First-principles data

| Formula | Space group | Functional | Density of states within about 0.2 eV of the Fermi level [states/eV per atom] | Mean Fermi velocity [10⁵ m/s] |
|---|---|---|---|---|
| Hf2InAl | I-4m2 | SCAN | 0.390 | 3.724 |